At the MGGAC level, hexagonal ZrCuSn (space group P63mc, no. 186) shows a D(E) averaged from about 0.2 eV below to about 0.2 eV above E_F of 0.360 states/eV per atom.
At the WC level, SnTe3 (space group P4/mmm) (remark: doubtful) shows a D(E) averaged from about 0.2 eV below to about 0.2 eV above E_F of 0.519 states/eV per atom and an average v_F of 9.375 10⁵ m/s.
According to LDA (VWN), cubic ZrFeRhGa (space group F-43m, no. 216) (+0.75% (001) biaxial strain) has a D(E) averaged from about 0.2 eV below to about 0.2 eV above E_F of 0.185 states/eV per atom and an average v_F of 2.809 10⁵ m/s.
According to DFT (r2SCAN), orthorhombic Gd2Mn2Si5Ge (space group Amm2, no. 38) has a D(E) averaged from about 0.2 eV below to about 0.2 eV above E_F of 0.519 states/eV per atom, a spin polarization near the Fermi level of -30.90 %, a G_Hill of 51.09 GPa, a Hill Young's modulus E_H of 130.8 GPa, a largest single-site spin moment (m_max) of 7.026 μ_B and a Poisson's ratio from the Hill-averaged bulk and shear moduli of 0.280.
According to DFT (r2SCAN), monoclinic CoNi3Al2 (space group P2/m, no. 10) has a D(E) averaged from about 0.2 eV below to about 0.2 eV above E_F of 0.519 states/eV per atom, a spin polarization near the Fermi level of -24.52 % and a largest single-site spin moment (m_max) of 1.881 μ_B.
At the rMS-RPBEl level, Ba2SrSc (space group F-43m) shows a D(E) averaged from about 0.2 eV below to about 0.2 eV above E_F of 1.538 states/eV per atom and an average v_F of 1.963 10⁵ m/s.
At the TPSS level, BaLa3Pd (space group Pm-3m) shows a D(E) averaged from about 0.2 eV below to about 0.2 eV above E_F of 2.320 states/eV per atom.
At the r2SCAN+SOC level, WV (space group Fd-3m) shows a D(E) averaged from about 0.2 eV below to about 0.2 eV above E_F of 0.924 states/eV per atom.
According to DFT (PBEsol), orthorhombic Ta2WCN2 (space group Amm2, no. 38) has a D(E) averaged from about 0.2 eV below to about 0.2 eV above E_F of 0.091 states/eV per atom, a G_Hill of 265.9 GPa, a Hill Young's modulus E_H of 645.6 GPa, a direction-averaged ω_p of 1.792 eV, a ρ_0λ averaged over transport directions of 73.14 10⁻¹⁶ Ω m² and a Poisson's ratio from the Hill-averaged bulk and shear moduli of 0.214.
According to HISS, tetragonal ScTiAg (space group P4/nmm, no. 129) has a D(E) averaged from about 0.2 eV below to about 0.2 eV above E_F of 0.548 states/eV per atom.
According to r2SCAN+SOC, CrRh3 (space group P63/mmc) has a D(E) averaged from about 0.2 eV below to about 0.2 eV above E_F of 1.085 states/eV per atom, a largest single-site spin moment (m_max) of 2.840 μ_B and a largest absolute orbital contribution to an atom's magnetic moment of 0.035 μ_B.
According to r2SCAN+D3(BJ)-ATM, rhombohedral LaPdAu2 (space group R3m, no. 160) has a D(E) averaged from about 0.2 eV below to about 0.2 eV above E_F of 0.398 states/eV per atom and an average v_F of 5.415 10⁵ m/s.